DFT results

formula & symmetry & method & result \\
\hline
NiPt₂Zn intermetallic & Pmmm, orthorhombic & DFT (r2SCAN) & N_3d(E_F) of Ni in states/(eV·Ni atom) 0.76; N_5d(E_F) of Pt in states/(eV·Pt atom) 0.27; N_3d(E_F) of Zn in states/(eV·Zn atom) 0.008 \\
Zr2Te & Pnma & DFT (r2SCAN) & N_4d(E_F) of Zr in states/(eV·Zr atom) 0.85; N_5s(E_F) of Te in states/(eV·Te atom) 0.010; N_5p(E_F) of Te in states/(eV·Te atom) 0.058 \\